Computed values

With r2SCAN on HSE06 geometries, we obtain for Al on Hf's site next to interstitial Cu in monoclinic HfO2 (P21/c) (charge +1, spin 1/2, about C1 symmetry, nucleus: Cu with 5 O at 1.90 to 2.30 Å, 1 Al at 2.49 Å and 1 Hf at 2.69 Å, part of the defect and with the most spin) (remark: not checked against measurements) an e²Qq/h for ⁶³Cu of 35.5 MHz.